Calculated properties

Calculations on a surface Ru atom (bonded to 9 Ru, and to O of the adsorbate; level with the adsorbate-free surface's top heavy atom; one of 2 alike) beside the adsorbed product of the step OMe* → H2C=O* + H* (earlier: OMe is adsorbed alone) on bare Ru(0001) slab (coverage 0.99 per nm²) with r²SCAN on r²SCAN+rVV10 geometries (remark: the product may have lower forms) yield an initial-state Bader charge of Ru (no core hole) of 0.16 e and a QTAIM charge of Ru in the presence of the core hole, including the hole's charge of -0.13 e. With r²SCAN on r²SCAN+rVV10 geometries, we obtain for a surface Ru atom (bonded to 6 Al and 4 Ru, and to Zn of the adsorbate; level with the adsorbate-free surface's top heavy atom; one of 2 alike) beside reacted ZnEt2 (split into C2H5Zn (on Ru) and C2H5 (on Ru)) on bare RuAl(110) (coverage 1.00 per nm²) (remark: other products may be lower) an initial-state Bader charge of Ru (no core hole) of -1.83 e, a QTAIM charge of Ru in the presence of the core hole, including the hole's charge of -1.66 e and a max–min spread in initial-state Ru 3d5/2 chemical shifts among like atoms of 0.12 eV. Calculations on Ru_i in amorphous W2C (relaxed from the largest voids, mean over sites) with DFT (r2SCAN) (remark: a learned potential made the glass) yield a Ru Bader charge in the transition state for the lowest-barrier migration hop of -0.16 e, an atoms-in-molecules (AIM) volume of Ru at the saddle of the easiest diffusion jump of 14.9 Å3, a magnetic moment of Ru at the saddle point of the lowest-barrier hop of 0.0 Bohr magnetons and a d_min(Ru–X), X = any atom, at the lowest-energy-barrier saddle point of 2.04 angstrom. Calculations on a Ru atom (in C14H17Ru; bonded to 10 C) of the adsorbed product of the step Ru(EtCp)2 → C14H17Ru* + H* (Ru(EtCp)2 dissociates at a C-H bond of an ethyl's CH3) on Ir(111) surface with a 1/4 ML (2×2) oxygen overlayer in fcc hollow sites (coverage 0.98 per nm²) with r²SCAN on r²SCAN+rVV10 geometries (remark: the product may have lower forms) yield an initial-state Bader charge of Ru (no core hole) of 0.61 e, a QTAIM charge of Ru in the presence of the core hole, including the hole's charge of 0.38 e and a Bader electron gain ΔN of the adsorbate in response to core ionization (overestimates the transferred charge) of 0.50.